CaCuAu3Al8 (space group C2/m) by GGA-PBEsol (remark: doubtful: the cell and its end members may not have kept one structure) -> energy of mixing from CaCu4Al8 and CaAu4Al8 in the I4/mmm structure -5.903 meV/atom
TiSn2 (space group Fddd), (010) surface plane, t_film = 4.8 Å by HSEsol (remark: doubtful: it includes the strain energy of another functional's geometry) -> surface energy 1.00 J/m²
LaYNiCu (space group Amm2) by GGA-PBEsol -> density of states within about 0.2 eV of the Fermi level 0.847 states/eV per atom
Sc5Sb4Se (space group Immm) by SOGGA -> density of states within about 0.2 eV of the Fermi level 0.276 states/eV per atom
CaZn (space group P6_3/mmc) by r²SCAN (remark: doubtful: the k-mesh, or the interpolation on it, may be too coarse) -> lattice constant a 4.325 Å, lattice constant c 14.30 Å
La8AgSn2 (space group C2/m), (010) surface plane, t_film = 8.0 Å by r²SCAN -> mean distance to the nearest neighbour 3.260 Å, distance between the film's outermost nuclei 5.505 Å, shortest distance between two atoms 3.126 Å
Ca2Zn3Ga4Al (space group P-4m2), Cd substituting for Al, 1 in 4 by r²SCAN -> lattice constant a 4.132 Å, mean distance from the doped site to its 8 nearest neighbours 2.802 Å, change in volume per atom 1.068 %
La4AgZn3 (space group P4/mmm), Zr substituting for La (next to 4 Ag, 6 La and 4 Zn), 1 in 16 by GGA-PBEsol -> density of states within about 0.4 eV of the Fermi level 0.956 states/eV per atom
Ti4Nb4Rh (space group I4/mmm) by r²SCAN -> volume 16.8 Å³ per atom
NbTe5 (space group Cmcm) by TM -> density of states within about 0.4 eV of the Fermi level 0.457 states/eV per atom
Cs2PdAuO4 (space group Amm2), (010) surface plane, t_film = 5.2 Å by BLYP -> work function 2.55 eV
Co2Sn3 (space group P6_3/mmc) by MACE-MPA-0 (machine-learned potential) -> formation energy -0.03 eV per atom
CaGe2P2 (space group C2/m) by r²SCAN+rVV10 -> volume 20.4 Å³ per atom
V2Pd3 (space group Cmcm), (001) surface plane, t_film = 4.3 Å by r²SCAN -> surface energy 1.74 J/m²
ScTl2BiS4 (space group P2/m), Cd dopant on a Bi site (Cd_Bi), substitution level 1/4 by HSE -> calculated widest gap near the Fermi level 1.107 eV, calculated gap between filled and empty levels 0.000 eV
Sc3MnC3 (space group Cmcm), (001) surface plane, t_film = 11.7 Å by HSE -> calculated band gap 0.00 eV
Pt3TeS2Se3 (space group P3m1) by rVV10 (remark: doubtful) -> density of states within about 0.4 eV of the Fermi level 0.321 states/eV per atom
BaScAuS3 (space group Cmcm), (110) surface, 3.8 Å film by GGA-PBEsol -> electron affinity 3.45 eV
MgCd6Se3Te4 (space group R3m), In dopant on a Cd site (In_Cd) (site 5 of 6), substitution level 1/18 by SevenNet-0 (machine-learned potential) -> substitution energy 0.23 eV
Ti3Au2In (space group P4/mmm), neutral In interstitial, 24-atom cell by PBEsol+DMFT -> largest lasting moment of a d shell in the paramagnet 0.503 μB, largest instantaneous moment of a d shell 1.720 μB
RuFeIr3 (space group C2/m), (001) surface, 10.2 Å film by r²SCAN (remark: doubtful) -> work function 5.27 eV
SnF3 (space group Fm-3m) by GGA-PBEsol -> electron effective mass 0.47 electron masses
LaScAgGa (space group F-43m), (110) surface plane, t_film = 12.6 Å by HISS (remark: doubtful: it includes the strain energy of another functional's geometry) -> surface energy 1.04 J/m²
NbVC (space group C2/m), (010) surface plane, t_film = 4.5 Å by r²SCAN -> surface energy 3.01 J/m²